Calculations on CaTl2I4 (space group C2/m) with PBEsol yield a lowest optical phonon at the zone centre (negative if imaginary) of 23.31 cm⁻¹.
Calculations on Ti4Ir2Co (space group R-3m) with MACE-MPA-0 (machine-learned potential) yield a lowest optical phonon at the zone centre (negative if imaginary) of 90.17 cm⁻¹.
Calculations on SrPdNiAl5 (space group Imm2) with PBEsol yield a lowest optical phonon at the zone centre (negative if imaginary) of 91.96 cm⁻¹.
With PET-OMat-S+D3(BJ) (machine-learned potential), we obtain for Hf2SnS5Se (space group Cm) a lowest optical phonon at the zone centre (negative if imaginary) of 41.46 cm⁻¹.
With SevenNet-l3i5 (machine-learned potential), we obtain for BaMgCu2 (space group R-3m) a lowest optical phonon at the zone centre (negative if imaginary) of 60.76 cm⁻¹.
Calculations on CoPtNi3 (space group I4mm) with EAM (force field) yield a lowest optical phonon at the zone centre (negative if imaginary) of 88.21 cm⁻¹.
Calculations on LaPtInGa2 (space group P4/nmm) with PET-MAD-S 1.6 (machine-learned potential) yield a lowest optical phonon at the zone centre (negative if imaginary) of 39.75 cm⁻¹.
With PBEsol, we obtain for La3CoGa3Ge2 (space group P-62m) a lowest optical phonon at the zone centre (negative if imaginary) of 73.56 cm⁻¹.
Calculations on Ag2CdSiTe4 (space group I-42m) with MACE-MPA-0+D3(BJ) (machine-learned potential) yield a lowest optical phonon at the zone centre (negative if imaginary) of 28.35 cm⁻¹.
With MACE-MPA-0 (machine-learned potential), we obtain for V4AgTe8 (space group F-43m) a lowest optical phonon at the zone centre (negative if imaginary) of 47.97 cm⁻¹.
Calculations on SrHfSb2 (space group R-3m) with PET-OMat-S (machine-learned potential) yield a lowest optical phonon at the zone centre (negative if imaginary) of 82.50 cm⁻¹.
Calculations on Rb2ZnAsH (space group P2_1/m) with PBEsol yield a lowest optical phonon at the zone centre (negative if imaginary) of 43.44 cm⁻¹.
Calculations on Mg4RhPd2Au (space group R-3m) with PET-OMat-S (machine-learned potential) yield a lowest optical phonon at the zone centre (negative if imaginary) of 73.13 cm⁻¹.
With PBEsol, we obtain for Ta11Nb (space group Cmmm) a lowest optical phonon at the zone centre (negative if imaginary) of 81.89 cm⁻¹.
With MACE-MPA-0 (machine-learned potential), we obtain for Sr8Ag (space group I4/mmm) a lowest optical phonon at the zone centre (negative if imaginary) of -26.35 cm⁻¹.
Calculations on WFe2Al (space group P4/mmm) with EAM (force field) yield a lowest optical phonon at the zone centre (negative if imaginary) of 155.9 cm⁻¹.
With PBEsol, we obtain for Ca6Pt5Ag (space group Cmmm) a lowest optical phonon at the zone centre (negative if imaginary) of 21.38 cm⁻¹.
Calculations on RuRh2Ga3 (space group P4/mmm) with PET-MAD-S 1.6 (machine-learned potential) yield a lowest optical phonon at the zone centre (negative if imaginary) of 83.81 cm⁻¹.
Calculations on NiPtBi2 (space group P-3m1) with PET-OMat-S (machine-learned potential) yield a lowest optical phonon at the zone centre (negative if imaginary) of 82.06 cm⁻¹.
Calculations on Fe5Al6 (space group Immm) with MEAM (force field) yield a lowest optical phonon at the zone centre (negative if imaginary) of 101.2 cm⁻¹.
Calculations on Ir4Ni (space group R-3m) with PET-OMat-S (machine-learned potential) yield a lowest optical phonon at the zone centre (negative if imaginary) of 65.79 cm⁻¹.
With PBEsol, we obtain for YCo2Ga2 (space group I4/mmm) a lowest optical phonon at the zone centre (negative if imaginary) of 111.4 cm⁻¹.
Calculations on Ti3Fe2Pd (space group P4/mmm) with PBEsol yield a lowest optical phonon at the zone centre (negative if imaginary) of 73.38 cm⁻¹.
Calculations on Ga3AlSeTe5 (space group Cm) with PBEsol yield a lowest optical phonon at the zone centre (negative if imaginary) of 27.23 cm⁻¹.
With PET-OMat-S (machine-learned potential), we obtain for Y3Pt2PdIn2Sn (space group Amm2) a lowest optical phonon at the zone centre (negative if imaginary) of 81.48 cm⁻¹.
Calculations on La3Pd2CuAl3 (space group P-62m) with MACE-MPA-0 (machine-learned potential) yield a lowest optical phonon at the zone centre (negative if imaginary) of 50.22 cm⁻¹.
With SevenNet-0 (machine-learned potential), we obtain for Ir2BiO6 (space group P-31m) (remark: not the ground state) a lowest optical phonon at the zone centre (negative if imaginary) of 92.66 cm⁻¹.
With PBEsol, we obtain for NbNiCuAl (space group F-43m) a lowest optical phonon at the zone centre (negative if imaginary) of 139.1 cm⁻¹.
Calculations on TiNiSi2 (space group P4/nmm) with PBEsol yield a lowest optical phonon at the zone centre (negative if imaginary) of 155.3 cm⁻¹.
Calculations on Ca8RhAg2 (space group C2/m) with PET-OMat-S (machine-learned potential) yield a lowest optical phonon at the zone centre (negative if imaginary) of 39.65 cm⁻¹.
Calculations on CsC2N5 (space group C2/c) with PBEsol yield a lowest optical phonon at the zone centre (negative if imaginary) of 29.32 cm⁻¹.
With PET-OMAD-S (machine-learned potential), we obtain for CaPdZn2Ge (space group Imm2) a lowest optical phonon at the zone centre (negative if imaginary) of 64.72 cm⁻¹.